Computed values

| formula | case | method | remark | mean ΔE_rxn per molecule [eV] |
|---|---|---|---|---|
| bare TiN(100) | full inhibitor layer of 1,3-diisopropylimidazol-2-ylidene (bound by IiPr → C9H15N2* + ½ H2), 1.78 nm² cell, 1.7 molecules per nm² | r2SCAN+rVV10 | this method missed its lab check on layers' densities and losses; its electronic state is in doubt | -1.57 |